{"compound": "NiHf3S6", "space_group": "R3", "system": "neutral S vacancy, S-rich", "method": "DFT-r2SCAN", "ΔE_f [eV]": 4.13}
{"compound": "Al2LaN3", "space_group": "Cmc2_1, No. 36", "system": "neutral vacant N site, N-rich", "method": "DFT-r2SCAN", "ΔE_f [eV]": 4.30}
{"compound": "CdKP", "space_group": "P6_3/mmc, No. 194", "system": "neutral vacant Cd site, Cd-rich", "method": "DFT-r2SCAN", "ΔE_f [eV]": 2.27}
{"compound": "InAg2Y2", "space_group": "P4/mbm, No. 127", "system": "neutral vacant In site, In-rich", "method": "DFT-r2SCAN", "ΔE_f [eV]": 2.44}